Calculated properties

Q: What does r2SCAN give for gold?
A: The DOS within ~0.2 eV of EF is 0.271 states/eV per atom, the avg. Fermi velocity vF is 14.22 10⁵ m/s, the Voigt–Reuss–Hill shear modulus is 18.75 GPa, the modulus of elasticity (Hill average) is 54.06 GPa, the second-order elastic constant C11 is 169.8 GPa and the second-order elastic constant C12 is 147.5 GPa.
As measured, it has a shear modulus of 27 GPa (approximate value), a Young's modulus of 77 GPa (293 K), a C11 of 186 GPa (fcc) and a C12 of 163.1 GPa (single crystal, 300 K, adiabatic).